Formula  Space group  System  Functional  Remark  Segregation energy per Re atom from the bulk to the relaxed fracture surface (negative for an embrittler) [eV]  Relative change in relaxed work of separation with respect to the pure crystal [%]  Relaxed work of separation W$_{sep}$ (both surfaces combined) [J/m2]
CoSi$_{2}$  Fm$\bar{3}$m  (111) cleavage through a layer of substitutional Re on Co sites, fluorite (C1) structure, 2.05 Re atoms/nm², i.e. 1 per 4 primitive cells of the cleavage plane, no net charge in the cell, fracture between atomic planes separated by 1.53 Å, both surfaces terminated by Si  r²SCAN  not checked against measurements  -0.69  -6.7  3.13